Relaxed structures from a DFT study of the 180° domain wall on (11-20) in wurtzite Al0.667Mg0.167Hf0.167N

They can include metastable forms and reference structures, such as a clean host or a free molecule. Learned potentials proposed many of the starting structures, and made any amorphous part.

The alloy with the wall at one place (Al80Hf20Mg20N120), relaxed in r2SCAN+rVV10:
240
Lattice="10.0656 0 -0.0065 0 11.2071 -0.0121 -0.016 2.7746 24.3388" pbc="T T T"
N 2.798 8.819 0.65
Al 2.135 10.631 0.748
N 2.634 3.041 0.848
Al 2.242 4.833 0.832
N 0.321 4.914 0.835
Al 4.796 8.7 0.842
Mg 10.006 8.667 0.819
N 5.505 10.401 0.825
Hf 7.596 10.601 0.803
N 0.168 10.721 0.834
N 7.899 3.027 0.894
Mg 4.787 3.141 0.912
Al 9.852 3.101 0.851
Al 7.278 4.836 0.915
N 5.401 5.046 0.895
N 7.899 8.64 0.86
N 2.877 5.778 2.299
N 7.937 5.821 2.313
N 2.719 0.272 2.359
Hf 4.801 0.318 2.385
Al 2.198 2.194 2.435
Al 4.769 5.779 2.446
Al 9.757 5.765 2.42
Hf 2.494 7.717 2.371
Al 9.834 0.427 2.475
N 0.299 2.203 2.484
Al 7.354 2.22 2.538
N 0.424 7.606 2.476
Mg 7.158 7.64 2.462
N 5.011 7.776 2.468
N 7.909 0.345 2.615
N 5.479 2.157 2.596
N 5.264 4.872 3.943
N 2.882 2.88 4.032
Mg 2.278 4.821 4.041
Hf 9.801 8.714 4.002
N 7.931 2.959 4.13
Al 4.769 3.103 4.088
Al 9.78 3.102 4.081
N 0.17 4.933 4.08
Mg 7.322 4.924 4.052
Al 4.797 8.767 4.059
N 2.843 8.872 4.089
N 5.377 10.567 4.13
N 0.343 10.7 4.075
Al 2.258 10.713 4.071
N 7.78 8.763 4.173
Al 7.283 10.629 4.159
Al 7.194 7.728 5.65
N 5.257 7.844 5.633
N 2.885 11.568 5.579
N 0.365 2.193 5.673
Al 2.296 2.167 5.655
N 5.365 2.18 5.702
Al 7.27 2.191 5.67
Mg 4.836 5.733 5.673
Al 9.739 5.748 5.682
N 0.314 7.654 5.68
Hf 2.394 7.665 5.729
Al 4.755 11.61 5.656
N 7.88 11.553 5.687
Al 9.777 11.645 5.658
N 2.764 5.767 5.781
N 7.869 6.008 5.872
Al 9.806 3.065 7.234
N 7.733 8.798 7.218
N 5.4 10.69 7.173
Al 7.279 10.727 7.249
N 2.844 3.043 7.32
N 7.912 3.047 7.267
Al 4.795 3.101 7.31
N 5.454 4.817 7.326
N 0.285 4.9 7.309
Al 2.235 4.883 7.342
Al 7.273 4.867 7.298
Hf 9.832 8.75 7.311
N 0.186 10.693 7.254
Mg 2.267 10.722 7.317
Hf 4.8 8.787 7.375
N 2.722 8.668 7.482
N 0.349 2.116 8.804
N 2.676 5.913 8.834
Al 2.302 2.101 8.91
Al 7.256 2.206 8.863
N 5.384 2.3 8.937
Mg 4.714 5.748 8.921
Al 9.854 5.783 8.915
Hf 7.36 7.661 8.914
N 7.862 11.537 8.867
Al 9.797 11.533 8.884
Mg 4.763 11.586 8.915
N 7.91 5.715 8.978
N 0.221 7.71 9.025
Al 2.215 7.657 9.027
N 5.363 7.754 9.062
N 2.748 11.528 9.069
N 7.921 3.107 10.406
Al 7.308 10.579 10.41
Al 4.687 3.105 10.478
N 7.979 8.785 10.491
N 5.423 10.339 10.463
N 0.296 10.553 10.501
Al 2.227 10.559 10.526
N 2.748 2.942 10.57
Hf 9.939 3.061 10.554
Al 7.215 4.838 10.57
N 0.255 5.029 10.553
Mg 2.317 4.963 10.573
Al 4.676 8.63 10.586
N 2.756 8.661 10.585
Al 9.869 8.72 10.593
N 5.321 4.876 10.718
N 5.226 2.156 12.035
N 7.775 11.407 11.975
Mg 7.389 2.143 12.091
Al 4.671 5.913 12.135
Al 9.824 5.853 12.129
N 5.268 7.73 12.141
Hf 4.971 11.378 12.125
Al 9.687 11.41 12.068
Al 2.334 2.026 12.16
N 7.857 5.734 12.158
N 0.212 7.723 12.153
Al 2.219 7.712 12.171
Hf 7.355 7.709 12.178
N 2.862 11.384 12.176
N 0.36 1.962 12.298
N 2.783 5.975 12.268
N 9.912 4.821 13.68
N 9.938 10.457 13.67
Al 0.481 3.116 13.831
N 2.458 3.072 13.834
Hf 5.298 3.127 13.813
N 4.813 5.063 13.805
Al 0.406 8.663 13.81
N 2.341 8.663 13.811
Al 2.916 10.435 13.84
Mg 7.806 10.512 13.778
N 7.328 3.114 13.912
Al 8.008 4.849 13.869
Al 2.864 5.014 13.873
Al 5.378 8.587 13.92
N 7.256 8.619 13.903
N 4.863 10.419 13.976
N 9.945 7.802 15.337
Hf 0.359 11.535 15.303
N 9.85 2.294 15.414
N 7.358 5.654 15.434
Mg 0.357 5.802 15.433
Al 5.458 5.835 15.387
N 4.818 7.602 15.359
Al 2.924 7.671 15.391
N 2.411 11.483 15.367
Al 5.416 11.486 15.448
N 7.32 11.657 15.386
Al 2.909 2.144 15.466
N 4.793 2.051 15.514
Al 7.909 2.243 15.451
N 2.396 5.854 15.458
Mg 7.912 7.605 15.487
N 4.797 4.765 16.851
N 2.38 8.776 16.903
N 2.287 3.022 17.013
Al 2.86 4.864 16.984
Mg 5.398 8.621 17.014
Al 3.012 10.568 17.016
Al 5.433 2.997 17.05
N 7.346 3.021 17.095
Al 0.381 3.103 17.104
Al 7.967 4.878 17.058
Hf 0.33 8.638 17.068
Hf 7.755 10.576 17.072
N 4.958 10.657 17.052
N 9.837 10.673 17.064
N 9.839 4.845 17.181
N 7.569 8.61 17.243
N 2.313 11.544 18.472
Al 2.895 2.14 18.628
N 4.813 2.154 18.628
N 2.375 5.633 18.629
Hf 5.322 5.742 18.608
N 7.36 5.856 18.572
Al 0.456 11.551 18.626
Al 5.388 11.575 18.632
Al 7.944 2.167 18.706
Al 0.464 5.701 18.722
Mg 2.789 7.648 18.683
Al 8.011 7.604 18.747
N 4.826 7.67 18.679
N 9.868 13.328 18.661
N 9.942 7.549 18.79
N 7.324 11.541 18.798
N 9.919 10.452 20.108
N 4.894 10.593 20.134
N 7.292 2.941 20.247
Al 5.412 3.041 20.235
Mg 2.827 10.483 20.16
Al 7.993 10.487 20.229
N 2.31 2.966 20.262
Al 0.426 3.09 20.252
N 4.749 4.77 20.268
Al 2.844 4.85 20.309
Mg 7.97 4.893 20.323
N 10.045 4.876 20.319
Hf 5.39 8.616 20.317
N 7.492 8.631 20.341
Al 0.459 8.52 20.35
N 2.295 8.568 20.423
Hf 0.435 11.45 21.847
N 7.465 11.492 21.804
N 4.755 13.365 21.762
Al 7.965 13.417 21.799
Al 0.426 5.809 21.91
N 2.334 5.814 21.918
Al 8.012 7.584 21.946
Al 2.862 7.655 21.947
N 9.911 7.664 21.924
Hf 5.337 11.492 21.872
Al 2.884 13.403 21.902
N 9.871 13.407 21.85
Mg 5.387 5.784 22.005
N 7.423 5.884 21.973
N 4.74 7.794 22.022
N 2.47 11.496 21.983
N 2.23 3.069 23.446
Mg 5.416 3.112 23.43
N 7.545 3.111 23.358
N 9.921 10.322 23.409
Al 0.311 3.188 23.465
Al 2.918 4.894 23.537
Al 7.949 4.976 23.472
N 9.888 4.967 23.494
N 7.335 8.433 23.491
Al 0.435 8.518 23.505
N 2.338 8.627 23.533
Al 2.931 10.409 23.474
Hf 7.879 10.353 23.521
N 4.728 4.865 23.593
Al 5.389 8.529 23.588
N 4.919 10.415 23.603

The alloy with the wall at one place (Al80Hf20Mg20N120), relaxed in r2SCAN+rVV10:
240
Lattice="10.0656 0 0.0048 0 11.2071 -0.0029 0.0112 2.7946 24.3261" pbc="T T T"
N 0.309 4.811 0.649
N 0.426 10.409 0.694
N 2.868 3.093 0.824
Hf 4.957 3.123 0.817
Al 2.203 4.937 0.837
N 5.339 5.08 0.846
Al 9.857 8.64 0.841
N 2.852 8.666 0.812
Al 2.371 10.466 0.799
N 7.687 3.109 0.939
Al 9.675 3.137 0.858
Al 7.305 4.95 0.921
Al 4.756 8.627 0.936
Mg 7.32 10.533 0.851
N 7.969 8.682 0.958
N 5.168 10.471 0.998
Hf 9.982 0.384 2.316
N 0.413 7.737 2.308
N 2.696 0.338 2.391
N 7.961 0.453 2.428
Al 2.276 2.248 2.432
N 7.841 5.725 2.448
Mg 9.844 5.779 2.417
Al 4.717 5.889 2.42
Al 2.301 7.708 2.377
N 5.19 7.658 2.409
N 5.357 2.035 2.544
Al 7.287 2.215 2.529
N 0.361 2.369 2.452
N 2.779 5.817 2.46
Mg 7.247 7.628 2.536
Al 4.656 11.473 2.477
N 5.388 4.784 3.869
N 2.847 3.061 4.038
Al 7.346 4.903 3.993
Mg 4.615 8.688 4.023
N 2.491 8.762 3.987
Hf 7.299 10.575 4.043
Al 4.749 3.026 4.064
N 7.894 3.047 4.109
Al 9.81 3.135 4.142
Al 2.213 4.896 4.079
Hf 0.028 8.629 4.092
Al 2.29 10.628 4.055
N 0.323 10.724 4.104
N 5.261 10.669 4.063
N 0.352 4.877 4.211
N 7.985 8.692 4.199
N 2.865 11.59 5.548
Hf 4.885 5.775 5.618
N 7.835 5.873 5.551
N 5.494 7.737 5.64
Al 4.728 11.604 5.608
N 0.348 2.152 5.696
Al 2.261 2.17 5.661
N 5.356 2.179 5.652
Al 7.277 2.206 5.699
N 2.849 5.683 5.673
Al 9.75 5.785 5.717
Al 7.408 7.687 5.692
N 7.89 11.564 5.727
Al 9.805 11.576 5.685
N 0.194 7.6 5.836
Mg 2.265 7.638 5.757
N 0.184 10.446 7.123
N 7.956 2.953 7.236
Al 4.748 3.083 7.245
Mg 2.262 10.489 7.161
Al 7.358 10.568 7.242
N 5.413 10.695 7.181
N 2.829 3.045 7.286
Al 9.806 3.133 7.257
N 5.323 4.815 7.271
N 0.291 4.929 7.314
Al 2.237 4.92 7.322
Mg 7.367 4.919 7.34
Al 9.747 8.594 7.342
Hf 4.901 8.669 7.329
N 7.797 8.689 7.346
N 2.92 8.596 7.425
N 5.421 2.149 8.757
Al 7.313 2.236 8.793
N 7.858 11.534 8.818
Hf 9.971 11.519 8.818
N 0.354 2.316 8.882
Al 2.244 2.272 8.926
N 2.702 5.861 8.905
Al 9.833 5.885 8.93
N 0.329 7.736 8.9
Al 2.237 7.682 8.922
Hf 4.704 11.525 8.942
Mg 4.78 5.841 8.983
N 7.965 5.943 8.993
Al 7.335 7.656 8.977
N 2.616 11.56 8.974
N 5.469 7.852 9.074
N 7.937 3.174 10.299
Mg 4.819 3.186 10.436
N 2.712 3.125 10.505
Al 9.897 3.256 10.451
N 0.338 5.014 10.515
Al 2.268 4.964 10.51
Al 7.29 5.03 10.502
N 7.975 8.487 10.533
Al 9.889 8.522 10.534
N 2.771 8.68 10.48
N 0.188 10.389 10.463
Hf 7.477 10.419 10.532
Al 2.163 10.452 10.488
N 5.479 4.966 10.574
Al 4.72 8.655 10.58
N 5.384 10.477 10.605
N 2.419 11.526 12.004
N 4.884 2.001 12.146
Al 2.921 2.144 12.072
Hf 7.903 2.312 12.145
N 9.93 2.36 12.186
N 7.618 5.794 12.225
Al 0.397 5.885 12.211
N 2.347 5.878 12.205
Mg 5.445 5.987 12.249
Al 8.053 7.595 12.244
Al 2.907 7.683 12.19
N 9.981 7.693 12.214
N 4.767 7.901 12.225
Al 5.477 11.47 12.249
Mg 0.314 11.555 12.161
N 7.429 11.563 12.192
N 7.375 8.586 13.612
N 2.451 3.055 13.733
N 2.294 8.648 13.673
Hf 2.888 10.54 13.702
Hf 5.299 3.141 13.806
Al 0.501 3.218 13.767
Al 2.886 5.009 13.814
N 9.957 4.982 13.829
Al 0.414 8.575 13.805
Al 5.534 8.593 13.768
Mg 7.945 10.446 13.825
N 10.045 10.435 13.807
N 5.002 10.586 13.839
N 7.362 3.187 13.931
N 4.748 5.027 13.938
Al 8.035 5.039 13.864
N 5.013 7.708 15.294
Al 2.923 2.264 15.441
N 9.867 2.384 15.374
N 2.297 5.722 15.426
N 7.362 5.747 15.44
Al 0.447 5.9 15.428
Al 5.474 5.926 15.447
Mg 2.966 7.638 15.393
Mg 7.9 7.738 15.417
N 10.02 7.716 15.419
Al 5.582 11.526 15.411
Hf 0.209 11.557 15.389
N 2.291 11.638 15.404
N 4.856 2.107 15.527
Al 7.959 2.289 15.498
N 7.54 11.611 15.545
N 2.301 3.164 16.92
N 4.899 10.612 16.906
Al 5.477 3.185 17.044
Al 0.448 3.263 16.976
Al 2.939 4.963 17.004
N 4.858 4.958 17.033
Al 7.958 5.005 17.02
N 9.874 5.022 17.044
Al 0.37 8.505 17.048
Mg 5.515 8.571 17.022
Hf 2.879 10.474 17.037
Al 7.982 10.517 17.042
N 7.4 3.156 17.056
N 2.267 8.59 17.142
N 9.982 10.453 17.113
N 7.557 8.778 17.222
N 4.96 2.239 18.537
Al 7.994 2.315 18.621
N 9.936 2.307 18.593
Al 0.437 5.864 18.623
Al 5.406 5.896 18.637
N 7.368 5.875 18.619
N 4.771 7.616 18.616
Hf 5.426 11.556 18.632
N 7.567 11.611 18.576
Mg 2.936 2.316 18.652
N 2.324 5.814 18.667
Al 2.944 7.657 18.681
Al 7.989 7.689 18.661
N 9.921 7.687 18.715
Hf 0.424 11.55 18.747
N 2.46 11.439 18.798
N 7.55 3.104 20.235
N 9.875 4.924 20.188
Al 7.942 4.954 20.183
N 2.348 8.696 20.207
Al 0.431 3.138 20.263
Mg 5.468 3.154 20.26
Al 2.954 4.949 20.279
N 4.838 5.08 20.268
Mg 5.365 8.519 20.28
N 7.475 8.533 20.303
Al 0.487 8.601 20.267
Hf 7.902 10.464 20.265
N 4.888 10.56 20.348
N 2.293 3.15 20.391
Al 2.972 10.446 20.38
N 9.953 10.496 20.424
Al 5.523 5.93 21.783
N 7.479 5.874 21.767
N 7.308 11.599 21.837
N 4.737 13.172 21.803
Al 2.883 13.307 21.817
Al 8.002 13.413 21.807
N 2.294 5.749 21.915
Mg 2.97 7.723 21.945
Al 7.93 7.678 21.9
N 9.894 7.846 21.903
N 2.368 11.437 21.933
Al 5.379 11.46 21.893
N 9.949 13.31 21.866
Hf 0.282 5.835 21.973
Al 0.485 11.472 21.985
N 4.985 7.658 22.06
N 7.266 2.923 23.328
N 4.875 4.955 23.338
Al 0.512 3.007 23.441
Al 2.903 4.911 23.448
N 2.498 3.043 23.485
Hf 5.27 2.95 23.464
Mg 7.818 4.834 23.491
N 7.416 8.539 23.519
Al 0.477 8.711 23.479
Al 5.452 8.659 23.477
Al 2.99 10.506 23.512
N 5.025 10.538 23.515
N 9.908 10.52 23.47
N 2.37 8.785 23.611
Hf 7.813 10.537 23.564
N 9.947 4.747 23.7

The alloy with the wall at one place (Al80Hf20Mg20N120), relaxed in r2SCAN+rVV10:
240
Lattice="10.0656 0 0 0 11.2071 0 0.0227 2.7883 24.3268" pbc="T T T"
N 0.312 4.811 0.65
N 0.428 10.41 0.696
N 2.87 3.093 0.823
Hf 4.959 3.124 0.813
Al 2.205 4.937 0.836
N 5.342 5.08 0.843
Al 9.859 8.64 0.838
N 2.853 8.666 0.812
Al 2.372 10.466 0.797
Mg 7.324 10.535 0.849
N 7.692 3.111 0.938
Al 9.679 3.136 0.853
Al 7.308 4.951 0.92
Al 4.758 8.628 0.931
N 7.971 8.683 0.957
N 5.169 10.471 0.989
Hf 9.99 0.382 2.315
N 0.416 7.739 2.311
N 2.698 0.338 2.39
N 7.968 0.454 2.426
Al 2.28 2.248 2.431
N 7.845 5.727 2.445
Mg 9.848 5.78 2.412
Al 4.721 5.89 2.416
Al 2.303 7.708 2.377
N 5.195 7.658 2.403
N 5.362 2.035 2.537
Al 7.293 2.216 2.528
N 0.365 2.368 2.453
N 2.782 5.817 2.459
Mg 7.251 7.63 2.535
Al 4.66 11.474 2.469
N 5.394 4.785 3.861
N 2.854 3.061 4.036
Al 7.352 4.904 3.99
Mg 4.621 8.69 4.015
N 2.497 8.759 3.989
Hf 7.308 10.578 4.043
N 5.269 10.669 4.045
Al 4.757 3.026 4.056
N 7.902 3.049 4.11
Al 9.817 3.137 4.141
Al 2.217 4.896 4.08
Hf 0.03 8.629 4.097
Al 2.296 10.626 4.057
N 0.332 10.723 4.111
N 0.357 4.879 4.21
N 7.988 8.695 4.2
N 7.839 5.875 5.548
N 5.367 2.18 5.641
Hf 4.888 5.773 5.61
N 5.492 7.732 5.629
N 2.876 11.588 5.551
Al 4.74 11.604 5.585
N 0.361 2.156 5.7
Al 2.269 2.169 5.656
Al 7.291 2.208 5.703
N 2.853 5.678 5.678
Al 9.751 5.784 5.711
Al 7.409 7.687 5.69
N 7.911 11.568 5.722
Al 9.821 11.581 5.689
N 0.194 7.603 5.843
Mg 2.263 7.635 5.761
N 0.197 10.456 7.142
N 5.451 10.673 7.12
N 7.976 2.955 7.244
Al 4.752 3.094 7.229
Mg 2.278 10.496 7.177
Al 7.384 10.563 7.234
N 2.839 3.044 7.284
Al 9.822 3.124 7.274
N 5.347 4.814 7.258
N 0.289 4.921 7.308
Al 2.224 4.916 7.331
Mg 7.385 4.914 7.337
Hf 4.881 8.666 7.311
N 7.808 8.688 7.347
N 2.898 8.599 7.436
Al 9.749 8.597 7.351
N 5.423 2.184 8.72
Al 7.326 2.228 8.786
N 7.838 11.54 8.81
Hf 10.009 11.507 8.847
Al 2.297 2.24 8.905
N 0.37 2.292 8.894
N 2.625 5.845 8.913
Mg 4.795 5.827 8.935
Al 9.885 5.9 8.911
Al 7.319 7.634 8.937
Al 2.228 7.66 8.912
N 0.292 7.757 8.915
Hf 4.81 11.541 8.864
N 7.973 5.948 8.971
N 5.425 7.773 8.992
N 2.717 11.546 8.992
N 7.528 3.162 10.397
Mg 5.377 3.187 10.504
N 9.829 10.385 10.531
N 2.385 3.118 10.571
Al 0.483 3.234 10.586
Al 2.947 4.978 10.614
Al 8.021 5.006 10.577
N 9.969 4.983 10.594
N 7.381 8.469 10.632
Al 0.412 8.591 10.618
N 2.34 8.663 10.575
Al 2.922 10.431 10.575
Hf 7.764 10.425 10.582
N 5.026 10.456 10.625
N 4.755 4.977 10.688
Al 5.439 8.551 10.677
N 2.486 11.506 12.026
N 4.851 2.01 12.13
Al 2.95 2.159 12.078
Hf 7.97 2.271 12.138
Mg 0.429 11.498 12.122
N 10.001 2.308 12.18
N 7.539 5.788 12.215
Al 0.413 5.884 12.186
N 2.309 5.883 12.205
Mg 5.449 5.941 12.227
Al 8.006 7.611 12.228
Al 2.93 7.691 12.156
N 9.912 7.702 12.172
N 4.769 7.891 12.215
Al 5.415 11.455 12.226
N 7.317 11.559 12.185
N 7.366 8.579 13.639
N 2.456 3.057 13.743
N 2.284 8.626 13.666
Hf 2.88 10.519 13.749
Hf 5.301 3.133 13.795
Al 0.508 3.214 13.777
Al 2.885 5.013 13.818
N 9.94 4.981 13.806
Al 0.395 8.563 13.796
Al 5.521 8.585 13.788
Mg 7.925 10.449 13.814
N 10.051 10.432 13.788
N 7.373 3.167 13.901
Al 8.02 5.03 13.855
N 4.982 10.575 13.855
N 4.749 5.017 13.953
N 4.994 7.698 15.304
Al 2.924 2.265 15.445
N 9.863 2.383 15.371
N 2.285 5.713 15.429
N 7.355 5.736 15.435
Al 0.434 5.891 15.42
Mg 2.948 7.628 15.393
Mg 7.897 7.729 15.424
N 10.013 7.709 15.411
Al 5.577 11.521 15.411
Hf 0.194 11.553 15.381
N 2.276 11.641 15.425
N 4.858 2.103 15.522
Al 7.955 2.288 15.49
Al 5.465 5.918 15.452
N 7.54 11.607 15.541
N 2.299 3.161 16.924
N 4.894 10.611 16.911
Al 5.471 3.182 17.041
Al 0.445 3.26 16.978
Al 2.933 4.959 17.007
N 4.852 4.954 17.04
Al 7.953 5 17.017
N 9.868 5.018 17.037
Al 0.365 8.501 17.045
Mg 5.506 8.568 17.025
Hf 2.873 10.473 17.05
Al 7.978 10.511 17.039
N 7.395 3.152 17.051
N 2.26 8.588 17.143
N 9.974 10.448 17.104
N 7.548 8.773 17.225
N 4.956 2.235 18.535
Al 7.991 2.314 18.617
N 9.932 2.306 18.588
Al 0.432 5.861 18.62
Al 5.401 5.893 18.638
N 7.364 5.871 18.617
N 4.765 7.613 18.619
Hf 5.429 11.555 18.633
N 7.568 11.608 18.575
Mg 2.932 2.313 18.654
N 2.318 5.812 18.668
Al 2.939 7.654 18.682
Al 7.984 7.685 18.662
N 9.916 7.684 18.709
Hf 0.413 11.548 18.743
N 2.448 11.439 18.806
N 7.547 3.102 20.232
N 9.872 4.922 20.183
Al 7.94 4.951 20.181
N 2.345 8.695 20.207
Al 0.429 3.137 20.262
Mg 5.465 3.152 20.256
Al 2.952 4.947 20.278
N 4.835 5.077 20.269
Mg 5.362 8.518 20.28
N 7.471 8.53 20.304
Al 0.484 8.599 20.265
Hf 7.9 10.46 20.266
N 4.884 10.558 20.347
N 2.291 3.149 20.392
Al 2.967 10.445 20.381
N 9.949 10.494 20.42
Al 5.522 5.929 21.781
N 7.478 5.873 21.766
N 7.306 11.598 21.836
N 4.735 13.171 21.8
Al 2.881 13.306 21.816
Al 8.002 13.412 21.804
N 2.293 5.749 21.915
Mg 2.969 7.722 21.945
Al 7.929 7.676 21.899
N 9.893 7.845 21.898
N 2.366 11.436 21.935
Al 5.378 11.459 21.891
N 9.947 13.309 21.861
Hf 0.281 5.834 21.971
Al 0.483 11.472 21.984
N 4.984 7.656 22.06
N 7.268 2.923 23.326
N 4.874 4.955 23.336
Al 0.511 3.006 23.441
Al 2.902 4.91 23.447
N 2.497 3.042 23.484
Hf 5.272 2.95 23.458
Mg 7.821 4.834 23.49
N 7.417 8.54 23.517
Al 0.477 8.71 23.478
Al 5.452 8.659 23.474
Al 2.989 10.506 23.512
N 5.024 10.537 23.512
N 9.909 10.519 23.466
N 2.37 8.784 23.611
Hf 7.814 10.537 23.563
N 9.949 4.747 23.694

The alloy with the wall at one place (Al80Hf20Mg20N120), relaxed in r2SCAN+rVV10:
240
Lattice="10.0656 0 0 0 11.2071 0 0.0227 2.7883 24.3268" pbc="T T T"
N 0.317 4.809 0.655
N 0.432 10.409 0.7
N 2.875 3.092 0.829
Hf 4.964 3.122 0.822
Al 2.21 4.936 0.842
Al 9.863 8.639 0.842
N 2.859 8.666 0.817
Al 2.377 10.465 0.803
N 7.695 3.107 0.945
Al 9.682 3.135 0.859
Al 7.312 4.949 0.927
N 5.346 5.079 0.851
Al 4.764 8.627 0.94
Mg 7.327 10.532 0.856
N 7.975 8.68 0.961
N 5.175 10.47 0.998
Hf 9.99 0.38 2.321
N 0.421 7.736 2.313
N 2.702 0.336 2.395
N 7.968 0.45 2.435
Al 2.283 2.246 2.436
Mg 9.852 5.777 2.418
Al 4.725 5.887 2.425
Al 2.309 7.706 2.382
N 5.199 7.656 2.411
N 5.364 2.033 2.547
Al 7.294 2.212 2.535
N 0.368 2.365 2.457
N 7.849 5.723 2.454
N 2.787 5.815 2.465
Mg 7.255 7.626 2.54
Al 4.663 11.471 2.48
N 5.396 4.782 3.872
N 2.855 3.059 4.04
Al 7.355 4.899 3.998
Mg 4.625 8.686 4.026
N 2.501 8.759 3.992
Al 4.758 3.024 4.067
N 7.902 3.043 4.117
Al 9.818 3.132 4.143
Al 2.221 4.894 4.084
Hf 0.035 8.625 4.098
Al 2.297 10.624 4.06
Hf 7.31 10.572 4.053
N 0.33 10.72 4.116
N 5.272 10.666 4.058
N 0.36 4.874 4.214
N 7.993 8.688 4.203
Hf 4.892 5.772 5.622
N 7.846 5.868 5.556
N 5.502 7.731 5.641
N 2.873 11.586 5.551
Al 4.737 11.599 5.601
N 0.357 2.15 5.697
Al 2.269 2.167 5.661
N 5.363 2.176 5.655
Al 7.285 2.2 5.708
N 2.857 5.682 5.678
Al 9.76 5.779 5.717
Al 7.417 7.681 5.696
N 7.901 11.56 5.739
Al 9.814 11.575 5.695
N 0.205 7.596 5.84
Mg 2.275 7.637 5.764
N 0.183 10.448 7.144
N 7.965 2.943 7.249
Al 4.757 3.087 7.248
Mg 2.26 10.491 7.169
N 5.436 10.679 7.154
N 2.838 3.045 7.282
Al 9.817 3.117 7.263
N 5.336 4.816 7.275
N 0.297 4.917 7.319
Al 2.244 4.916 7.328
Mg 7.379 4.915 7.344
Al 9.762 8.587 7.344
Hf 4.907 8.662 7.331
N 7.813 8.678 7.345
Al 7.373 10.554 7.251
N 2.923 8.597 7.439
N 5.428 2.169 8.762
Al 7.32 2.235 8.808
N 0.364 2.284 8.883
Al 2.255 2.26 8.91
N 2.706 5.848 8.915
Al 9.84 5.88 8.922
N 0.335 7.732 8.909
Al 2.249 7.67 8.927
Hf 4.729 11.534 8.893
N 7.828 11.5 8.859
Hf 9.954 11.49 8.853
Mg 4.805 5.814 9.001
N 7.969 5.94 9
Al 7.354 7.663 8.975
N 2.665 11.564 8.954
N 5.485 7.849 9.071
N 7.985 3.155 10.328
N 2.71 3.117 10.502
Mg 4.788 3.15 10.493
Al 9.894 3.224 10.465
N 0.32 5.007 10.528
Al 2.237 4.972 10.536
Al 7.31 5.024 10.518
Al 9.875 8.529 10.545
N 2.828 8.637 10.526
N 0.359 10.357 10.451
Al 2.253 10.451 10.479
N 5.521 4.93 10.611
N 7.993 8.505 10.553
Al 4.727 8.597 10.616
Hf 7.351 10.414 10.58
N 5.274 10.502 10.619
Al 2.195 2.224 12.032
N 2.768 11.561 11.976
N 5.489 1.976 12.073
Hf 7.582 2.204 12.092
N 0.23 2.338 12.133
N 2.699 5.835 12.137
Al 9.831 5.882 12.126
Mg 4.827 5.951 12.137
Al 2.243 7.621 12.079
N 0.324 7.677 12.115
N 5.398 7.883 12.123
Al 4.774 11.492 12.15
N 8.004 11.475 12.101
Mg 10.059 11.486 12.106
N 7.908 5.842 12.165
Al 7.297 7.641 12.157
N 2.355 8.587 13.673
N 7.45 8.625 13.7
N 2.479 3.058 13.758
Hf 5.248 3.124 13.798
Al 0.473 3.25 13.796
Al 2.886 5.01 13.821
N 9.926 4.991 13.831
Al 0.411 8.534 13.817
Al 5.554 8.665 13.815
N 0.202 10.435 13.824
Hf 2.696 10.513 13.76
Mg 8.012 10.455 13.823
N 4.87 10.6 13.835
N 7.355 3.182 13.919
Al 7.992 5.02 13.883
N 4.775 5.016 13.968
N 5.016 7.72 15.296
N 9.861 2.403 15.381
N 2.293 5.718 15.427
N 7.359 5.755 15.448
Al 0.444 5.896 15.425
Al 5.481 5.938 15.446
Mg 2.985 7.625 15.392
Mg 7.926 7.734 15.439
N 10.032 7.71 15.427
Al 5.558 11.516 15.374
Hf 0.206 11.584 15.429
N 4.857 2.103 15.533
Al 2.925 2.27 15.469
Al 7.948 2.3 15.486
N 7.551 11.608 15.518
N 2.271 11.668 15.489
N 2.302 3.179 16.937
N 4.925 10.618 16.908
Al 5.477 3.193 17.046
Al 0.449 3.275 16.991
Al 2.942 4.97 17.011
N 4.86 4.968 17.039
Al 7.958 5.007 17.026
N 9.873 5.03 17.046
Mg 5.524 8.572 17.029
Al 7.97 10.517 17.04
N 7.4 3.158 17.055
Al 0.378 8.509 17.057
N 2.271 8.593 17.142
Hf 2.904 10.474 17.064
N 9.967 10.453 17.123
N 7.561 8.776 17.237
N 4.961 2.248 18.54
Al 7.997 2.318 18.621
N 9.94 2.307 18.592
Al 0.44 5.868 18.629
Al 5.408 5.899 18.643
N 7.371 5.876 18.625
N 4.773 7.621 18.621
Hf 5.435 11.568 18.636
N 7.568 11.617 18.573
Mg 2.94 2.321 18.662
N 2.326 5.82 18.673
Al 2.947 7.66 18.686
Al 7.995 7.689 18.673
N 9.926 7.69 18.718
N 2.468 11.442 18.814
Hf 0.431 11.55 18.755
N 7.555 3.105 20.238
N 9.88 4.925 20.189
Al 7.947 4.955 20.189
N 2.353 8.699 20.212
Al 0.435 3.14 20.27
Mg 5.473 3.158 20.264
Al 2.959 4.952 20.284
N 4.842 5.084 20.274
Mg 5.371 8.521 20.285
N 7.48 8.534 20.313
Al 0.492 8.603 20.275
Hf 7.904 10.465 20.264
N 2.297 3.153 20.399
Al 2.981 10.448 20.39
N 9.955 10.497 20.426
N 4.897 10.562 20.351
Al 5.529 5.932 21.788
N 7.485 5.875 21.773
N 7.315 11.598 21.838
N 4.743 13.173 21.806
Al 2.889 13.309 21.823
Al 8.008 13.413 21.81
N 2.299 5.751 21.921
Al 7.936 7.679 21.908
N 9.9 7.847 21.905
N 2.374 11.438 21.941
Al 5.387 11.461 21.897
N 9.954 13.31 21.866
Hf 0.288 5.836 21.978
Mg 2.976 7.724 21.951
Al 0.49 11.473 21.991
N 4.99 7.659 22.065
N 7.274 2.922 23.332
N 4.881 4.955 23.343
Al 0.517 3.007 23.448
Hf 5.278 2.95 23.467
N 2.503 3.043 23.49
Mg 7.825 4.833 23.496
Al 2.909 4.91 23.453
N 7.423 8.539 23.526
Al 0.484 8.711 23.486
Al 5.458 8.659 23.482
Al 2.996 10.507 23.519
N 5.032 10.538 23.518
N 9.915 10.519 23.471
N 2.377 8.785 23.617
Hf 7.82 10.536 23.567
N 9.954 4.747 23.699
